Calculated properties

β-SiC, B at the C position adjacent to N at the C position, 3C polytype, charge +1, spin 1/2, about Cs symmetry, nucleus: Si with 3 C at 1.87 to 1.90 Å and 1 B at 1.98 Å, 1.98 Å from the atom with the most spin, mean of 2 alike
functional: DFT-HSE06
remark: the isotropic part lacks core polarization
isotropic hyperfine constant a(²⁹Si): -18.9 MHz
²⁹Si anisotropic HFCC A_aniso (A∥ = A_iso + 2A_aniso): -17.5 MHz